At the r2SCAN+rVV10 level, cubic TaN(100) grown on tetragonal Hf5Te4(110) shows an ideal work of separation (W_sep) of 1.42 J/m^2, a shortest interatomic distance across the interface of 2.15 Å and a contact potential difference V_CPD of -0.50 eV. According to r2SCAN+rVV10, α-Al(111) grown on orthorhombic Ag3Sn(100) has an ideal work of separation (W_sep) of 1.60 J/m^2, a shortest interatomic distance across the interface of 2.67 Å and a contact potential difference V_CPD of -0.54 eV. According to r2SCAN+rVV10, orthorhombic YCuS2(101) grown on monoclinic As2Te3(001) has an ideal work of separation (W_sep) of 0.58 J/m^2, a shortest interatomic distance across the interface of 2.37 Å and an interfacial dipole energy of 0.47 eV. According to r2SCAN+rVV10, rhombohedral PdCoO2(0001) grown on tetragonal MnF2(101) (remark: this method failed a lab check: work of separation) has an ideal work of separation (W_sep) of 1.88 J/m^2. At the r2SCAN+rVV10 level, I4/mcm Hf2Si(001) on P4/mmm Sr2Nb5O9(001) shows an ideal work of separation (W_sep) of 2.88 J/m^2, a shortest interatomic distance across the interface of 2.17 Å and a contact potential difference V_CPD of 1.39 eV. According to r2SCAN+rVV10, cubic PbTe(100) grown on tetragonal Ba2ZrO4(001) has an ideal work of separation (W_sep) of 0.53 J/m^2, a shortest interatomic distance across the interface of 2.36 Å and an interfacial dipole energy of 1.98 eV. According to r2SCAN+rVV10, Im-3m Ra(111) on Fm-3m AcH2(111) has an ideal work of separation (W_sep) of 0.63 J/m^2, a shortest interatomic distance across the interface of 2.67 Å and a contact potential difference V_CPD of -0.05 eV. According to r2SCAN+rVV10, hexagonal CaIn2P2(10-12) grown on monoclinic Y2S3(10-1) has an ideal work of separation (W_sep) of 1.11 J/m^2, a shortest interatomic distance across the interface of 2.69 Å and an interfacial dipole energy of 0.54 eV. According to r2SCAN+rVV10, B20 PdGa(100) grown on cubic Si(100) (remark: this method failed a lab check: work of separation) has an ideal work of separation (W_sep) of 1.90 J/m^2. According to r2SCAN+rVV10, cubic V3Sb(100) grown on cubic V3Sn(100) has an ideal work of separation (W_sep) of 4.95 J/m^2, a shortest interatomic distance across the interface of 2.46 Å and a contact potential difference V_CPD of -0.79 eV. At the r2SCAN+rVV10 level, cubic ScPt3(110) grown on L21 Co2FeAl(110) shows an ideal work of separation (W_sep) of 4.66 J/m^2, a shortest interatomic distance across the interface of 2.48 Å and a contact potential difference V_CPD of -0.03 eV. According to r2SCAN+rVV10, defect chalcopyrite ZnIn2Se4(100) grown on cubic CaSe(100) has an ideal work of separation (W_sep) of 0.27 J/m^2, a shortest interatomic distance across the interface of 3.10 Å and an interfacial dipole energy of 0.25 eV.